Calculated properties

1. Ti (P6₃/mmc, No. 194), lanthanum on the titanium sublattice at the γus configuration for (101̄0) slip by 1/3[1̄21̄0]: r²SCAN (remark: this method probably overstates the magnetism) distance from La to its nearest atom (on the site nearest the fault plane) 2.685 Å, distance from La to its nearest atom (far from the fault) 2.998 Å